DFT results

## gallium zinc oxide (amorphous, 1 Ga per 1 Zn), Ga atom (bonded to 4 O; 3.97 Å from the defect) at interstitial H (charge -1; as a hydroxyl; nearest metals Zn at 2.2 Å, Ga at 2.5 Å, Zn at 2.5 Å, Zn at 2.7 Å and Ga at 3.0 Å)
LAK on r2SCAN geometries results
remark: such values missed their lab check; a learned potential made the glass; metals trap two of the electrons; the sign means little, as η is near 1
⁷¹Ga QCC (C_Q): -16.6 MHz

## amorphous In-Ga-Zn oxide (In:Ga:Zn = 2:3:1), Ga atom (bonded to 4 O; 3.66 Å from the defect) at an O vacancy with one H 2.1 Å away (charge -1; as H on metal; the missing O was bonded to 1 In and 2 Ga; the metals nearest to the vacant site are Ga at 1.6 Å, Ga at 1.6 Å, In at 2.3 Å, Ga at 3.5 Å and Ga at 3.8 Å)
HSE06 on r2SCAN geometries results
remark: such values missed their lab check; a learned potential made the glass; metals trap two of the electrons, and in HSE06 such forms are almost never as stable as charge +1
⁷¹Ga QCC (C_Q): 16.9 MHz